the electron-induced ion-pair dissociation of gaseous Ni(CO)3 into CO⁺ and Ni(CO)2⁻ was studied in ωB97M-V//ωB97X-D3(BJ) (remark: not checked against measurements; the double hybrid and the other functionals disagree), where its thermochemical threshold energy at 0 K equals 15.03 eV.

Within DFT (r2SCAN), a Si_i center in beta-Si3N4 (charge +2, C1 symmetry, atom: the defect's Si, with 4 N as neighbours) is found to have an on-site force constant (stiffest axis, with all other atoms held) of 10.0 eV/Å², an on-site force constant (middle axis, with all other atoms held) of 7.11 eV/Å² and an on-site force constant (softest axis, with all other atoms held) of 2.05 eV/Å².

the gas-phase electron-impact dissociative ionization CuClBr + e⁻ → Cl⁺ + CuBr + 2e⁻ was studied in B2GP-PLYP-D3(BJ)//ωB97X-D3(BJ) (remark: not checked against measurements; the double hybrid and the other functionals disagree), where its thermochemical threshold energy at 0 K equals 14.67 eV.

Within hybrid DFT (HSE06), Cr-doped monoclinic ZrO2 (P21/c) with Cr on 6.25% of cation sites and charge-compensating vacancies on 1.56% of O sites (fully relaxed, single Zr30Cr2O63 SQS) (remark: not checked against measurements) is found to have a mean optical permittivity of 4.50.

Within r²SCAN on HSE06 geometries, the C_Si–O_i complex in alpha-quartz SiO2 (charge -1, spin 1/2, about C1 symmetry, nucleus: O with 1 Si at 1.64 Å, part of the defect and with the most spin) (remark: this charge is never the stable one; in a test radical the isotropic part was over 25% off the all-electron value) is found to have an isotropic ¹⁷O hyperfine coupling a of -92.7 MHz and an axial ¹⁷O hyperfine coupling b (A∥ = a + 2b) of -125 MHz.

Within HISS, V_O with 2 N substituting for 2 adjacent O, near the amorphous Al2O3/amorphous InGa3Zn2O8 interface (0.7 Å deep in a-Al2O3, measured from interface 1) (remark: one site in one model; a metastable level in HSE06; includes a wider rearrangement of the stack; the same calculation in HSE06 missed its lab check) is found to have a transition level above valence band of amorphous InGa3Zn2O8 (+1/0) of 2.73 eV.

Within r²SCAN on HSE06 geometries, Zn on Si's site in Si2N2O [Cmc21] (charge 0, spin 1, about C1 symmetry, nucleus: Si with 1 O at 1.61 Å and 3 N at 1.71 to 1.73 Å, 1.73 Å from the atom with the most spin) is found to have a net spin on the atom (in its Voronoi cell) of -0.006 electrons.

Within CCSD(T)//PBE0-D3(BJ), the gas-phase reaction InMe2(GeH3) → InMe2 + GeH3 (remark: not checked against measurements) is found to have a bond dissociation enthalpy at 298 K of 258.1 kJ/mol.

V in place of S in free-standing 2H-WS2 (monolayer) was studied in r²SCAN+rVV10 with spin–orbit coupling (remark: such values missed their lab check), where its transition level above valence band (+1/0) equals 0.11 eV, its transition level below conduction band (+1/0) equals 1.61 eV, its transition level relative to the vacuum level (+1/0) equals -5.62 eV, its transition level above valence band (0/-1) equals 1.54 eV, its transition level below conduction band (0/-1) equals 0.18 eV and its transition level relative to the vacuum level (0/-1) equals -4.19 eV.

Within rev-vdW-DF2, the reaction cyclo[CH2CH2CH2CH2CH2CH2CH2CH2]* → cyclo[CH2CH2CH2CH2CH2CH2CH2CH]* + H* on Cu(111) (remark: this method missed its lab check) is found to have an activation barrier from the adsorbed reactant of 1.52 eV and an energy of the transition state relative to the gas-phase reactant of 0.90 eV.

Within r²SCAN+rVV10, SiCl4 on free-standing monolayer MoS2 with 1/16 of the top-layer S atoms removed (0.72 intact molecules per nm²) is found to have a net Bader charge on the adsorbate of -0.01 e and a vacuum level shift on adsorption of -0.06 eV.

A H_i center in AlAs (charge +1, Cs but nearly C3v symmetry, local vibrational mode: the highest of 6, mainly a stretch of As-H) was studied in RPBE at r²SCAN's lattice (remark: rough, as the stretch pulls hard on its neighbours), where its harmonic wavenumber (64-site cell, one k-point) equals 1992 cm-1.